{"compound": "TiO2:Y,Sb (rutile, 1 Y_Ti + 1 Sb_Ti in 8 f.u.)", "system": "most stable configuration found, cell and ions fully relaxed, C2/m symmetry", "method": "GGA-PBEsol", "remark": "not checked against measurements", "calculated E_gap [eV]": 2.1}
{"compound": "monoclinic (P21/c) HfO2 with Ba on 3.12% of the cation sites and compensating vacancies on 1.56% of the O sites", "system": "clamped to the polar phase's (111) plane at -1% biaxial strain, in its own lowest orientation, one quasi-random Hf31BaO63 cell", "method": "HSE06 on r2SCAN+rVV10 geometries", "remark": "not checked against measurements", "calculated E_gap (counting any defect levels) [eV]": 5.6}